When the reaction O-H* + Ta(NtBu)(NEt2)3 → O-Ta(NtBu)(NEt2)2* + HNEt2 (first ligand exchange) on hydroxylated monoclinic ZrO2(001), with 7.5 bridging OH per nm² (1.07 nm² cell) is calculated with RPBE//r2SCAN+rVV10 (remark: r2SCAN+rVV10 missed its lab check on barriers; a lower path may exist; the path ends above the lowest product, and the step's own rise may be far lower), the energetic span of the reaction path, desorption included (largest rise from any state to a later one) is 2.16 eV.